Computed values

In4GaAsSb4 (space group Imm2) by r2SCAN → maximum first-shell bond length around antimony 2.820 Å
Sb2SSeTe (space group P21/m), +2% biaxial strain in the (010) plane by r²SCAN+D3(BJ) → maximum first-shell bond length around antimony 3.278 Å, lattice strain Δd/d0 of the (010) planes -0.555 %